* a-InGaZnO4 model prepared by cooling at 270 K/ps, O atom (bonded to 2 Ga and 1 Zn; 3.55 Å from the defect) at interstitial H (charge -1; as H on metal; nearest metals Zn at 1.6 Å, In at 1.9 Å, Zn at 2.9 Å, In at 3.1 Å and Ga at 3.2 Å): LAK on r2SCAN geometries (remark: such values missed their lab check; a learned potential made the glass; usually not the lowest form at this charge; the sign means little, as η is near 1) C_Q (e²qQ/h) of ¹⁷O -3.46 MHz